Computed values

According to r2SCAN, a neutral H interstitial in fluorite-type LaH2 (Fm-3m) (48-atom cell) has a density of states within about 0.4 eV of the Fermi energy of 0.281 states/eV per atom.

According to PBEsol, a neutral Te vacancy (site 1 of 2) in Sc4Se3Te3 (P1) (30-atom cell, from the pure elements) has a ΔE$_{f}$ of 1.83 eV.

According to LDA, a neutral vacancy on the Mg sublattice (V$_\text{Mg}$) in wurtzite-derived magnesium germanium nitride (32-atom supercell) has an average nearest-neighbor outward relaxation at the defect site of 0.169 Å and a displacement d$_{max}$ of the most displaced host atom of 0.249 Å.

At the MACE-MPA-0 (machine-learned potential) level, the (10-10) face of Fe2P-type palladium silicide (17.0 Å thick film) shows a γ$_{surf}$ of 1.42 J m⁻².